DFT results

- PdPt14Ru (P4/mmm), Va_Pt× (site 2 of 5), simulation box of 32 atoms: DFT-HSE06 N(E) within ~0.4 eV of E_F 1.103 states/eV per atom
- Ga3PtY3 (P-1), Va_Ga× (next to 1 Ga and 1 Pt), simulation box of 28 atoms: DFT-HSE06 N(E) within ~0.4 eV of E_F 0.507 states/eV per atom
- HfZrNi2Ge4 (P4mm), Pt substituting for Ni, 1 in 8: DFT-r2SCAN N(E) within ~0.4 eV of E_F 0.585 states/eV per atom
- HfNb2P (Cmcm), Zr_Hf, 1 of 6 replaced: DFT-HSE06 N(E) within ~0.4 eV of E_F 0.336 states/eV per atom